Compound  Symmetry  Method  Remark  ΔE_f [eV atom⁻¹]
Zr3S4Se2  P-3m1  PET-OMat-S (machine-learned potential)  doubtful: it includes the strain energy of another functional's geometry  -1.47
NiIBr  R3m  LDA  doubtful: it includes the strain energy of another functional's geometry  -0.46
PdIrSi  P-62m  r2SCAN+rVV10  doubtful: it includes the strain energy of another functional's geometry  -0.55
BiSbSe3  C2  LDA  -  -0.25